crystal & system & functional & remark & stable charge with the Fermi level at the VBM of In0.5Ga0.5As [e] & stable charge with the Fermi level at the CBM of In0.5Ga0.5As [e] \\
\hline
near-interface V_O at the cation-terminated In$_{0.5}$Ga$_{0.5}$As(001)/Al$_2$O$_3$ interface & 5.8 Å into the amorphous Al2O3 from interface 2, the lower cation-terminated (001) face of In0.5Ga0.5As against Al2O3, at a site bonded to 3 Al & HISS & one site in one model; shallow levels aren't counted; a nearby site is lower; a lower state of another sort isn't counted; a lower structure may be missing & 2 & 0.00 \\